| crystal | space group | system | method | remark | result | measured |
|---|---|---|---|---|---|---|
| rhombohedral Bi2Se3 | R-3m | sheet, 2 layers | DFT (LDA) | - | cleavage energy Ecl 0.29 J m⁻² | - |
| ScNi | P4/mmm | (001) biaxial strain, ε∥ = +3% | DFT-PBEsol | doubtful: the k-mesh, or the interpolation on it, may be too coarse | c-axis length 3.029 Å | - |
| Y3SeS2 | Immm | - | DFT-PBEsol | - | average bond length from Se to its 6 closest atoms 2.829 Å | - |
| ZnHgCd4Se3Te3 | Cm | - | Stillinger-Weber (force field) | - | bulk modulus 51 GPa | - |
| SnHfO4 | Cmmm | - | DFT-PBEsol | - | average volume per atom 12.3 A^3/atom | - |
| ZnCdMg2O4 | P3m1 | - | hybrid DFT (HSE06) | - | computed widest band gap in the vicinity of the Fermi level 2.455 eV; computed E_LUMO − E_HOMO 2.455 eV | - |
| CsK3Ag2SbBi | Pm | - | r²SCAN+rVV10 | doubtful: it includes the strain energy of another functional's geometry | ΔHf -0.42 eV/atom | - |
| AgCo | P-6m2 | - | DFT-PBEsol | - | min. optical phonon freq. at Γ (imag. as negative) 99.70 cm^-1 | - |
| In2Sc2YN5 (110) surface | C2/m | 9.4 Å thick | DFT (r2SCAN) | - | ionisation energy 4.10 eV | - |
| tetragonal Mn2As | - | arsenic-site germanium (GeAs), 1/8 substitution | MACE-MPA-0 (machine-learned potential) | - | energy of substitution 0.35 eV | - |
| TiN | - | neutral native nitrogen interstitial (N_i), titanium-rich, 32 atoms/cell | DFT-PBE | doubtful: it includes the strain energy of another functional's geometry | formation energy E_f 9.16 eV | - |
| Hf3Ge2 (100) surface | P4/mbm | 14.2 Å thick | rev-vdW-DF2 | - | E_vac − EF 4.09 eV | - |
| Cr4AlCuS8 | I-4m2 | chromium-site cobalt (CoCr), 1/8 substitution | DFT-PBE | - | computed widest band gap in the vicinity of the Fermi level 0.277 eV; computed E_LUMO − E_HOMO 0.277 eV | - |
| γ-Ge3N4 | Fd-3m | Se substituting for N, 1 in 16 | DFT (r2SCAN) | doubtful: it includes the strain energy of another functional's geometry | energy of substitution 4.25 eV | - |
| Pb5S2Se3 (110) surface | C2/m | 4.1 Å thick | DFT-PBE | - | mean NN distance 2.734 Å; slab thickness between the outermost nuclei 2.827 Å; minimum atomic pair distance r_min 2.662 Å | - |
| LuLaO3 (11-20) surface | P3m1 | 5.6 Å thick | DFT-PBE | - | ionisation energy 4.13 eV | - |
| TaTiO4 (110) surface | I4_1md | 9.5 Å thick | DFT-PBE | - | max. atomic spin moment ms 0.655 Bohr magnetons | - |
| MoGaSi | P3212 | (0001) surface, 8.8 Å film | RPBE | - | E_vac − EF 3.98 eV | - |
| VOF | Pmmn | atomically thin sheet, N = 2 layers | PBE+D3(BJ) | - | max. atomic spin moment ms 1.843 Bohr magnetons | - |
| TiO2(B) | C2/m | (001) face, 12.5 Å thick | DFT-PBEsol | - | surface formation energy 0.56 J m⁻² | TiO2 (rutile, P42/mnm): mean surface energy 2.2 J/m² (anhydrous surface) |
| VTaTe8 | P422 | - | PET-OMat-S (machine-learned potential) | - | average volume per atom 29.4 A^3/atom | - |
| Al2NP | R3m | phosphorus-site germanium (GeP), 1/7 substitution | DFT-PBE | - | lattice parameter a 3.445 Å; c-axis length 17.82 Å; ⟨d⟩ from the doped site to its 4 NNs 2.370 Å; relative change in volume per atom -0.282 % | - |
| Al2CuIr | P6_3mc | - | DFT-PBEsol | - | lattice parameter a 4.151 Å; c-axis length 7.738 Å; mass density 8.907 g cm⁻³; mean NN distance 2.495 Å; minimum atomic pair distance r_min 2.433 Å | - |
| MoWSe4 | Pmma | atomically thin sheet, 1 monolayer | PET-OMAD-S+D3(BJ) (machine-learned potential) | - | cleavage energy Ecl 0.89 J m⁻² | - |